Simulation summary

DFT (r2SCAN) run on Ni6CdSnN2 (Fm-3m), (100) surface, slab: large finished: adsorption energy of H by r2SCAN = -0.37 eV
DFT (r2SCAN) run on YNi3Zn9 (C2/m), (001) surface, treated as non-magnetic finished: work function = 4.14 eV
DFT (r2SCAN) run on Ba3Ca4H12BrCl (I4mm) finished: density = 3.12 g/cm³, energy above competing phases = 75 meV/atom, cohesive energy = 3.05 eV/atom
DFT (r2SCAN) run on Ba5W4O15 (P63/mmc) finished: bulk modulus = 121 GPa
DFT (r2SCAN) run on PdSn2 (P4/mbm) finished: bulk modulus = 92 GPa
r2SCAN+rVV10 run on EuHg7P16 (P-6m2) finished: density = 6.59 g/cm³, energy above competing phases = 108 meV/atom, cohesive energy = 2.72 eV/atom, states at Fermi level = 0.33 per eV per atom
r2SCAN+rVV10 run on MgCdS2 (R-3m) finished: bulk modulus = 84 GPa
a hydrogen-like model (on r2SCAN+rVV10's band mass) run on RbLiBa2Hg2Se2S2F2 (C2/m), F vacancy (remark: a hydrogen-like estimate) finished: defect's donor level by DD-RSH-CAM, below the conduction-band bottom = 0.02 eV, distance of the anion vacancy's deepest level from a band edge, by DD-RSH-CAM = 0.02 eV
r2SCAN+U run on Zn2NiO4 (P4122) finished: density = 6.01 g/cm³, energy above competing phases = 35 meV/atom
r2SCAN+rVV10 run on InTeI (Pmn21) finished: energy of formation = -0.53 eV/atom
DFT (r2SCAN) run on Na2TaW5N8 (P63/mmc) finished: volume = 10.5 Å³/atom
hybrid DFT (HSE06) run on Be7P3ON9 (Pmc21) finished: calculated band gap = 6.62 eV